Computed values

Q: What does r2SCAN meta-GGA give for the Al-Si pair (Al on Cu's site and Si on Cu's site) in cubic copper (Cu) (Fm-3m, cubic) (108-site supercell, 2.70 Å apart, on lattice sites 2.53 Å apart, sharing 4 host neighbours)?
A: The excess relaxation volume of the pair over the two separated defects combined is 0.2 Å^3, the maximum displacement d_max of the host atoms is 0.05 Å, the Al Bader charge is 1.78 e, the d_min(Al-Cu) is 2.50 Å, the distance of the aluminum atom from its nominal lattice position is 0.08 Å and the Si Bader charge is -0.05 e.